Calculations on Se substituting for Br (SeBr) in RbPb2PBr2 (P-6m2) (25% Se doping) with PBEsol (remark: doubtful) yield a total magnetization of the cell of 0.183 μ_B and a max. atomic spin moment m_s of 0.057 μ_B.

Calculations on Ga substituting for Zn (GaZn) in ordered Cd0.75Zn0.25S0.5Se0.5 (P3m1) (1 in every 4 substituted) with PBEsol (remark: doubtful: the moment doesn't fit the electron count, so bands are partly filled on this k-mesh) yield a total magnetization of the cell of 0.670 μ_B and a max. atomic spin moment m_s of 0.165 μ_B.

With PBE+D3(BJ), we obtain for a neutral Ge-site vacancy (VGe) (site 3 of 5) in ordered Ge2.5Si0.5N4 (Pm) (28 atoms/cell) a total magnetization of the cell of 4.001 μ_B and a max. atomic spin moment m_s of 0.673 μ_B.

Calculations on a neutral Ga-on-P antisite in Ga3AlPAs3 (Pm) (32-atom cell) with PBEsol (remark: doubtful) yield a total magnetization of the cell of 0.295 μ_B and a max. atomic spin moment m_s of 0.046 μ_B.

With PBEsol, we obtain for a neutral Cs-site vacancy (VCs) in Cs2LiIrC6N6 (Fm-3m) (32 atoms/cell) (remark: doubtful) a total magnetization of the cell of 0.334 μ_B and a max. atomic spin moment m_s of 0.056 μ_B.

Calculations on a neutral W antisite on the Te site (WTe) (next to 3 Mo) in ordered W0.5Mo0.5Se1.5Te0.5 (P3m1) (36 atoms/cell) with PBE (remark: doubtful: the moment doesn't fit the electron count, so bands are partly filled on this k-mesh) yield a total magnetization of the cell of 1.25 μ_B and a max. atomic spin moment m_s of 0.745 μ_B.

With PBE, we obtain for a neutral Ge vacancy (site 3 of 3) in Ge3Sn2SiN8 (Pm) (28-atom cell) a total magnetization of the cell of 4 μ_B and a max. atomic spin moment m_s of 0.847 μ_B.

Calculations on P substituting for O (site 2 of 4) in LaYNb2O8 (C2) (12.5% P) with vdW-DF yield a total magnetization of the cell of 1 μ_B and a max. atomic spin moment m_s of 0.537 μ_B.